Simulation summary

alpha-quartz SiO2, Li-Ge pair (Li_{i}–Ge_{Si}), charge state +1
functional: r2SCAN
Bader charge of Si (one atom 3.8 Å from the defect's centre): 3.25 e
Bader charge of Si (one atom 4.3 Å from the defect's centre): 3.25 e

N2H4 adsorbed on the Ir(211) surface precovered with 12.8 × 10^14 F atoms/cm², supercell area of 1.09 nm²
functional: optB88-vdW//rev-vdW-DF2
remark: the same calculation in rev-vdW-DF2 missed its lab check on clean surfaces; the layer rearranges into a higher form than its reference, and a lower one may exist
adsorption energy (negative if bound): -3.58 eV
change in adsorption energy from the clean surface (positive if weaker): -1.57 eV

monoclinic InGaZnO4 [P2/m], vacancy-N pair (Va_{In}–N_{O}), Ga and Zn ordered in rows, charge +1, spin 1/2, on the In site with 6 O at a mean 2.19 Å and the O site with 1 Ga and 3 In at a mean 2.15 Å, about C1 symmetry, nucleus: In with 6 O at 2.13 to 2.42 Å, 2.84 Å from the atom with the most spin
functional: DD-PBE0 on HSE06 geometries
quadrupole coupling eQVzz/h of ¹¹⁵In: 204 MHz
net spin on the atom (in its Voronoi cell): 0.002 electrons

amorphous In-Zn oxide (In:Zn = 2:1), O atom (neighbours Zn at 2.00 Å (which has 4 O), In at 2.08 Å (3 O), In at 2.10 Å (4 O); 3.73 Å from the defect) at an O vacancy holding one H (charge 0; as H on metal; the missing O was bonded to 2 In and 2 Zn; nearest metals Zn at 1.8 Å, Zn at 2.1 Å, In at 2.5 Å, In at 2.8 Å and In at 3.1 Å)
functional: HSE06 on r2SCAN geometries
remark: a learned potential made the glass; it may ionize in a larger cell; this form is never the stable one in HSE06
net s spin on the atom (in its PAW sphere): 0.009 electrons
net p spin on the atom (in its PAW sphere): 0.079 electrons

amorphous indium-zinc oxide (1:2 In:Zn), Zn atom (bonded to 4 O; 3.03 Å from the defect) at an O vacancy holding two H (charge 0; as two H on metals; the missing O was bonded to 2 In and 2 Zn; nearest metals In at 2.1 Å, Zn at 2.2 Å, Zn at 2.4 Å, In at 2.8 Å and Zn at 3.0 Å)
functional: HSE06 on r2SCAN geometries
remark: such values missed their lab check; a learned potential made the glass; includes a lasting rearrangement of the glass
quadrupole coupling C_Q of ⁶⁷Zn: 32.3 MHz

amorphous indium-gallium oxide (3:1 In:Ga), Ga atom (bonded to 4 O; 3.41 Å from the defect) at an O vacancy holding one H (charge +1; as H on metal; the missing O was bonded to 3 In and 1 Ga; nearest metals Ga at 1.8 Å, In at 2.2 Å, In at 2.3 Å, In at 2.8 Å and Ga at 3.4 Å)
functional: HSE06 on r2SCAN geometries
remark: such values missed their lab check; a learned potential made the glass
quadrupole coupling C_Q of ⁷¹Ga: -13.1 MHz

Si-Si scission by OH⁻(aq) (Si model cluster: Si(SiH3)(OH)2-SiH3), associative attack at 1 molar etchant, with 6 more water molecules included explicitly
functional: ωB97M-V/SMD//B3LYP-D4
remark: this method missed its lab check
Gibbs energy of the reactant complex relative to the separated reactants (25 °C): -24.6 kJ/mol
Gibbs energy of the first transition state relative to the separated reactants (Si-O forms and 2 H transfers, 25 °C): 28.6 kJ/mol
Gibbs energy of the first intermediate relative to the separated reactants (adduct, 25 °C): 2.5 kJ/mol
Gibbs energy of the second transition state relative to the separated reactants (Si-Si breaks, 25 °C): 7.7 kJ/mol
Gibbs energy of the second intermediate relative to the separated reactants (with the bond broken and a new group on the center, 25 °C): -24.6 kJ/mol
Gibbs energy of the third transition state relative to the separated reactants (H transfer, 25 °C): -19.7 kJ/mol

O interstitial defect near the Al2O3–GaN(0001) interface, 0.0 Å into the GaN from interface 2, the N face, (000-1), of GaN against Al2O3, bonded to 3 Ga at charge +2, bonded to 3 Al at charge -2
functional: HISS
remark: one site in one model; a metastable level in HSE06; not converged with the cell's size; its depth differs with its charge; the same calculation in HSE06 missed its lab check
transition level above valence band of GaN (-1/-2): 1.39 eV

tetragonal SrTiO3, Ru dopant on a Ti site (Ru_{Ti}), μ_tot(q = +1) = 3 μB, μ_tot(q = 0) = 2 μB
functional: r2SCAN
remark: depends on the cell's size; may include a distortion of the host itself; such values missed their lab check
relaxation energy (charge +1, from the geometry of charge 0): 0.74 eV
Huang Rhys factor (charge +1, from the geometry of charge 0): 16
effective phonon energy (charge +1, along the +1/0 configuration coordinate): 35 meV
relaxation energy (charge 0, from the geometry of charge +1): 0.71 eV
Huang Rhys factor (charge 0, from the geometry of charge +1): 15
effective phonon energy (charge 0, along the +1/0 configuration coordinate): 36 meV

In–P oxidation by H2O2(aq) in InP modeled as the In(OH)2(H2O)-PH2 cluster, 1 M etchant, +6 explicit H2O, multi-step oxidation
functional: ωB97M-V/SMD//B3LYP-D4
remark: this method missed its lab check; includes the metal's uptake of water; the metal may hold too few waters
Gibbs energy of the reactant complex relative to the separated reactants (25 °C): -22.0 kJ/mol
Gibbs energy of the first transition state relative to the separated reactants (In-O forms and 2 H transfers, 25 °C): 13.0 kJ/mol
Gibbs energy of the intermediate relative to the separated reactants (with the bond whole and a new group other than water on the metal, 25 °C): -11.7 kJ/mol
Gibbs energy of the product complex relative to the separated reactants (25 °C): -341.1 kJ/mol

cyclo-C(CHCH3)CHCHCHCH adsorbed on Rh(100)
functional: r2SCAN+rVV10//rev-vdW-DF2
remark: the same calculation in rev-vdW-DF2 missed its lab check on binding energies
harmonic free energy of adsorption at 10 Pa (200 °C): -3.14 eV
harmonic free energy of adsorption at 10 Pa (300 °C): -2.84 eV
harmonic free energy of adsorption at 10 Pa (400 °C): -2.54 eV

gaseous AlCl2(SMe), name: dichloro(methanethiolato)aluminium
functional: G0W0@ωB97X-D3(BJ)//ωB97X-D3(BJ)
remark: not checked against measurements
binding energy of occupied level 2 (counted from the highest, with levels of like energy grouped): 11.1 eV
binding energy of occupied level 3 (counted from the highest, with levels of like energy grouped): 12.0 eV
binding energy of occupied level 4 (counted from the highest, with levels of like energy grouped): 12.3 eV
binding energy of occupied level 5 (counted from the highest, with levels of like energy grouped): 12.7 eV
binding energy of occupied level 6 (counted from the highest, with levels of like energy grouped): 13.3 eV
binding energy of occupied level 7 (counted from the highest, with levels of like energy grouped): 13.8 eV

interstitial Ga near the interface in model 2 of a-SiO2 on a-InGaZnO4, 0.9 Å past interface 2 into the amorphous InGaZnO4, for q = +3 bound to 5 O, for q = +1 bound to 3 O + 1 Si
functional: HSE06
remark: one site in one model; one charge is only metastable; not converged with the cell's size; an unsure charge correction; its depth differs with its charge; this method missed its lab check; includes rebonding
vertical level above valence band of amorphous InGaZnO4 (charge +2 to +3): 1.18 eV
relaxation energy after the vertical transition (charge +2 to +3): 3.60 eV
mass-weighted displacement ΔQ between the charge states (+3/+2): 38.3 amu^½ Å

clean (001)-oriented monoclinic ZrO2 surface, surface Zr atom (bonded to 5 O, and to O of the adsorbate; 1.2 Å below the adsorbate-free surface's top heavy atom; one of 2 alike) beside reacted MoO2Cl2 (split into ClMoO2 (on O and Zr) and Cl (on Zr)), adsorbate coverage of 0.93 per nm²
functional: r2SCAN ΔSCF on r2SCAN+rVV10 geometries
remark: its lab check passed, but had no case like this; the surface is metastable, as it has a lower form; its calibration, in a metal, may not carry over; other products may be lower; less sure for a transition metal in a compound
core-level Zr 3d5/2 binding energy (from the vacuum level of the adsorbate-free surface, calibrated to one measured line): 187.27 eV

AlH(CH3)2* dissociation into Al(CH3)2* and H* on Al-terminated Al3Ta(110) with 5.7 preadsorbed I atoms per nm², supercell area of 1.4 nm²
functional: harmonic transition-state theory on RPBE//rev-vdW-DF2
remark: any barrier to entering the layer is left out
log10 of the reaction probability per collision from the gas (300 °C, if the layer doesn't block it): -6.6

regular C–C bond in the near-interface region of SiO2-covered 4H-SiC polar surfaces (structural model 4), 1.1 Å into the 4H-SiC from interface 1, the Si face, (0001), of 4H-SiC against SiO2, total charge +1, reaction: among the atoms of C-H-C, a step that breaks C-H and forms C-C and O-H
functional: HISS
remark: one path at one site in one model; a more direct path may be much lower; not checked against measurements
forward barrier: 1.41 eV

wurtzite AlN [P63mc], Zr-Ti pair (Zr_{Al}–Ti_{Al}), charge 0, spin 1, about Cs symmetry, nucleus: Ti with 4 N at 1.99 to 2.10 Å, part of the defect and with the most spin
functional: DD-PBE0 on HSE06 geometries
remark: transition-metal guests' couplings missed their lab check; the ground state is unsure; the orbital term is left out, and may be large
axial ⁴⁷Ti hyperfine coupling b (A∥ = a + 2b): -4.23 MHz

polar orthorhombic (Pca21) Hf0.5Zr0.5O2 with Ba on 3.12% of the cation sites and compensating vacancies on 1.56% of the O sites, clamped to the polar phase's (111) plane at -1% biaxial strain, in its own lowest orientation, one quasi-random Zr16Hf15BaO63 cell
functional: r2SCAN+rVV10
remark: not checked against measurements
shortest edge of the pseudocubic cell: 5.025 Å
middle edge of the pseudocubic cell: 5.069 Å
longest edge of the pseudocubic cell: 5.247 Å

SiH3Cl* → SiH2Cl* + H* on Si-terminated NbSi2(10-12) with 13.7 Si/nm² preadsorbed, supercell area of 1.53 nm²
functional: r2SCAN+rVV10//rev-vdW-DF2
remark: the same calculation in rev-vdW-DF2 missed its lab check on clean surfaces' barriers; the surface itself rearranges; the layer has a lower arrangement that the search missed
reverse activation barrier from the separately adsorbed products: 1.58 eV

HF2⁻ attack in aqueous solution that breaks the Si–Si bond of SiH2-Si on a (100)-type edge of a ten-atom silicon cage passivated with hydrogen, associative attack at 1 molar etchant, with 3 more water molecules included explicitly
functional: ωB97M-V/SMD//B3LYP-D4
remark: this method missed its lab check; the change with temperature is unreliable; rough, as its top isn't a saddle; B3LYP-D4 and ωB97M-V disagree, so the saddle may be misplaced
log10 of the Eyring rate per bond in s⁻¹ (80 °C, 1 mol/L of etchant): -1.7

rhombohedral LaAlO3, H-Mg pair (H_{i}–Mg_{Al}), charge-state-specific ground-state geometry
functional: r2SCAN
remark: rough, as the host's stress is far from linear; not checked against measurements
pressure coefficient of the transition level's height above the valence band (0/-2): 15 meV/GPa
pressure coefficient of the transition level's depth below the conduction band (0/-2): -21 meV/GPa

I-substituted 2H-MoS2 (P63/mmc, 6.25% of the S sublattice, 2.3×10²¹ dopants/cm³), layered bulk, neutral dopants in a periodic supercell, undoped r2SCAN+rVV10 lattice parameters, without SOC
functional: LAK on r2SCAN+rVV10 geometries
remark: not checked against measurements
Fermi level above the conduction band edge (undoped host with as many electrons in rigid bands): 0.181 eV
density of states at the Fermi level (undoped host with as many electrons in rigid bands): 2e+22 per eV per cm³

oxygen vacancy near the a-La2O3/a-SiO2 interface, distance to interface 1 = 0.3 Å, in a-SiO2, nearest neighbors 2 × La, 1 × Si
functional: HSE06
remark: one site in one model; a metastable level; this method missed its lab check
vertical level above valence band of amorphous La2O3 (charge +1 to 0): 3.77 eV
relaxation energy after the vertical transition (charge +1 to 0): 1.60 eV
vertical level above valence band of amorphous La2O3 (charge 0 to +1): 0.63 eV
relaxation energy after the vertical transition (charge 0 to +1): 1.55 eV
mass-weighted displacement ΔQ between the charge states (+1/0): 4.7 amu^½ Å

gas-phase dissociation YH(OiPr)2 → YH(OiPr) + OiPr
functional: r2SCAN-D4//ωB97X-D3(BJ)
remark: not checked against measurements
bond dissociation energy at 0 K: 4.76 eV

CH3CC adsorbed on Al/Cu-terminated η2-CuAl(001) (axes b < c < a)
functional: rev-vdW-DF2
shortest bond from adsorbate C to surface Al: 2.00 Å
longest C-C bond length within the adsorbate: 1.46 Å
C-H bond length within the adsorbate: 1.10 Å

Cl/Ge(110), reaction AsH3(g) + Cl* → AsH2* + HCl(g) (exchange with a surface group; the two bonds swap partners) at a surface Ge atom, 1.36 nm² supercell
functional: RPBE//r2SCAN+rVV10
remark: not checked against measurements; includes the strain of a crowded layer
adsorption energy before reaction (negative if bound): 0.06 eV
reaction energy (from the separated reactants to the separated products): -0.01 eV
reaction energy (from the separated reactants to the adsorbed products, before desorption): 0.01 eV
desorption energy of the gaseous product: -0.03 eV

(110) SrTiO3/SrHfO3 perovskite SL, period of 1 + 3 cation planes, relaxed to zero stress
functional: HSE06 on r2SCAN+rVV10 geometries
remark: not checked against measurements
energy relative to 0.25 perovskite SrTiO3 + 0.75 perovskite SrHfO3: 44.7 meV per formula unit

amorphous 2:1:3 indium-gallium-zinc oxide, O atom (bonded to 2 In and 2 Zn; 2.68 Å from the defect) at an O vacancy (charge 0; the missing O was bonded to 2 In and 2 Zn; nearest metals In at 1.6 Å, Zn at 1.8 Å, In at 2.3 Å, Zn at 2.5 Å and Zn at 3.4 Å)
functional: r2SCAN
remark: such values missed their lab check; a learned potential made the glass
quadrupole coupling C_Q of ¹⁷O: -1.31 MHz
field-gradient asymmetry η: 0.72

W(110) (clean surface), C atom (bonded to H and 2 C, and to 2 W of the surface; one of 3 alike) of intact adsorbed (benzene)(1,3-cyclohexadiene)ruthenium, adsorbate coverage of 0.88 per nm²
functional: RPBE ΔSCF on r2SCAN+rVV10 geometries
remark: not checked against measurements; partly dissociated, with a bond stretched by over 18%
core-level C 1s binding-energy shift (relative to C bonded to H, 2 C and Ru in gaseous Ru(C6H6)(chd), a weighted mean over 8 such atoms, after adding the adsorbate-free surface's work function): -0.65 eV

c-BN, Ni dopant on a B site (Ni_{B}), charge 0, spin 3/2, about Td symmetry, nucleus: Ni with 4 N at 1.79 Å, part of the defect and with the most spin
functional: r2SCAN on HSE06 geometries
remark: transition-metal guests' couplings missed their lab check; much of the isotropic part may be the PAW potential's error; the orbital term is left out, and may be large
isotropic ⁶¹Ni hyperfine coupling a: 44.3 MHz

hexagonal VSi2 [P6222], He interstitial migration, fastest direction: [001]
functional: r2SCAN + harmonic transition-state theory
remark: not checked against measurements; rough, as the barrier is comparable to kT; most of the impurity would be trapped at vacancies, so a measured diffusivity would be lower; reaching this path from the most stable site may cost more
log10 of the diffusivity in m²/s (100 °C): -7.8
log10 of the diffusivity in m²/s (400 °C): -7.3
log10 of the diffusivity in m²/s (800 °C): -7.0
activation energy of diffusion (Arrhenius slope at 400 °C): 0.09 eV
log10 of the diffusion prefactor D0 in m²/s (400 °C): -6.6

Pt(111) (clean surface), C atom (in C9H15Pt; bonded to 2 H and C, and to Pt of the surface) of the adsorbed product of the step Pt(MeCp)Me3 → C9H15Pt* + H* (Pt(MeCp)Me3 dissociates at a C-H bond of the ring's methyl), adsorbate coverage of 0.94 per nm²
functional: RPBE ΔSCF on r2SCAN+rVV10 geometries
remark: its lab check passed, but had no case like this; the program warned about the relaxation's electronic state; the product may have lower forms
core-level C 1s binding energy (from the Fermi level, calibrated to one measured line): 283.89 eV